Computed values

compound; system; functional; remark; oxygen 1s ionisation energy referred to the adsorbate-free surface's vacuum level after calibration against a single measured line [eV]; O 1s CLS relative to the substrate component [eV]; initial-state term of ΔEB(O 1s) relative to the substrate line [eV]; screening component of the substrate-referenced oxygen 1s binding-energy shift [eV]
α-cristobalite SiO2(101) with 4.9 single silanols per nm²; "surface O atom (bonded to H and Si, and to W of the adsorbate; donating an H bond to O; 0.3 Å below the adsorbate-free surface's top heavy atom) beside the adsorbed product of the step O-WF5* + Si2H6 → O-WHF4* + SiH2(SiH3)F (earlier: WF6 binds at O-H and loses F as HF), coverage 0.61 per nm²"; r2SCAN ΔSCF on r2SCAN+rVV10 geometries; "its lab check passed, but had no case like this; the product may have lower forms"; 538.72; 0.75; 0.65; 0.10